With revPBE+D3(BJ), we obtain for Bi3InS3Se3 (R3m) (+2% biaxial strain in the (001) plane) a CBM effective mass of 0.20 m_e.